* S7SeTaW3 (P3m1): rev-vdW-DF2 ΔEf -1.0 eV atom⁻¹
* FeCo2Pd (P4/mmm): PBEsol ΔEf 0.0 eV atom⁻¹
* MoReS4, sheet: LDA lowest zone-centre optic mode frequency (negative when imaginary) 118.5 cm⁻¹
* Ag2O4Zn (I4_1/amd): PBEsol volume per atom 13 Å³/atom